Computed values

rock-salt YS [Fm-3m], Cl substituting for S, 1 in 16
functional: GGA-PBEsol
ΔE$_{sub}$: 1.54 eV

zirconium(IV) nitride [R$\bar{3}$m], substitutional O impurity at the N site (O$_{N}$) (3-fold site), 1/28 substitution
functional: GGA-PBEsol
ΔE$_{sub}$: -1.92 eV

Na2CoSnO4 [P2/m], F substituting for O (3-fold site), 1 in 16
functional: r2SCAN+rVV10
remark: doubtful: it includes the strain energy of another functional's geometry
ΔE$_{sub}$: 0.15 eV

Au7Cu2 [P-62m], Li substituting for Au (12-fold site), 1 in 21
functional: r2SCAN+rVV10
remark: doubtful: it includes the strain energy of another functional's geometry
ΔE$_{sub}$: -1.18 eV